Computed values

monoclinic Al2Se5 (space group #12) was studied in rev-vdW-DF2, where its net moment equals 0.0 μB per atom.